Calculated properties

When rhombohedral strontium rhenium chloride (SrReCl6) (R-3) is calculated with r2SCAN+rVV10, the electron mass (in the ab plane) is 5.6 m_e and the electron mass (along c) is 4.2 m_e.
When B8 MgTe is calculated with r2SCAN+rVV10, the electron mass (in the ab plane) is 0.34 m_e and the electron mass (along c) is 0.24 m_e.
We ran r²SCAN on rhombohedral CaPbC2O6 (R-3) and found that its electron mass (in the ab plane) is 1.1 m_e and its electron mass (along c) is 12 m_e.
When orthorhombic lanthanum yttrium silver sulfide (La2YAgS5) (Cmc2_1) is calculated with r²SCAN, the electron mass (along a) is 0.51 m_e, the electron mass (along c) is 0.67 m_e and the electron mass (along b) is 1.9 m_e.
We ran r²SCAN on monoclinic GaLaGe2O7 (P2_1/c) and found that its electron mass (along b) is 0.37 m_e, its electron mass (at 5° from c) is 0.39 m_e and its electron mass (at 5° from the normal to the bc plane) is 0.45 m_e.
When C29H33BNO2P (P1) is calculated with r2SCAN+rVV10, the electron mass (at 20° from the normal to the ac plane) is 2.5 m_e, the electron mass (at 19° from c) is 4.8 m_e and the electron mass (at 21° from [1−11]) is 8.8 m_e.
When triclinic mercury cobalt oxide (Hg2Co3O8) (P-1) is calculated with r2SCAN+U, the electron mass (at 2° from a) is 1.9 m_e, the electron mass (at 20° from [01−1]) is 3.5 m_e and the electron mass (at 16° from [011]) is 6.6 m_e.
We ran r2SCAN+rVV10 on triclinic KRbGeSe3 (P-1) and found that its electron mass (at 10° from c) is 0.68 m_e, its electron mass (at 13° from the normal to the bc plane) is 1.5 m_e and its electron mass (at 10° from b) is 2.3 m_e.
When Ba2LaGaTe5 (Cmc21) is calculated with r2SCAN+rVV10, the electron mass (along a) is 0.13 m_e, the electron mass (along c) is 0.24 m_e and the electron mass (along b) is 0.97 m_e.
When CaCdSi2O6 (P-1) is calculated with r²SCAN, the electron mass (at 9° from [11−1]) is 0.46 m_e, the electron mass (at 16° from [101]) is 0.48 m_e and the electron mass (at 10° from [1−1−1]) is 0.52 m_e.
We ran r²SCAN on trigonal silver zinc ruthenium fluoride (AgZnRuF6) (P-31c) and found that its electron mass (in the ab plane) is 7.8 m_e.
We ran r2SCAN+rVV10 on triclinic TlS3Cl (P-1) and found that its electron mass (at 26° from [11−1]) is 0.90 m_e, its electron mass (at 5° from [011]) is 1.1 m_e and its electron mass (at 25° from [101]) is 2.4 m_e.
We ran r2SCAN+rVV10 on orthorhombic In3AsSe2S (Pmn2_1) and found that its electron mass (along a) is 0.11 m_e, its electron mass (along c) is 0.14 m_e and its electron mass (along b) is 0.16 m_e.
We ran r2SCAN+rVV10 on KNa3Au2Sb2 (Pm) and found that its electron mass (along b) is 0.11 m_e, its electron mass (at 5° from the normal to the ab plane) is 0.39 m_e and its electron mass (at 5° from a) is 0.96 m_e.
When triclinic Zn(IO3)2·2H2O (P-1) is calculated with r2SCAN+rVV10, the electron mass (at 17° from b) is 0.65 m_e, the electron mass (at 23° from the normal to the bc plane) is 1.3 m_e and the electron mass (at 18° from the normal to the ab plane) is 1.7 m_e.
We ran r²SCAN on orthorhombic Zn2SiO5 (Imm2) and found that its electron mass (along b) is 0.50 m_e, its electron mass (along a) is 0.53 m_e and its electron mass (along c) is 0.57 m_e.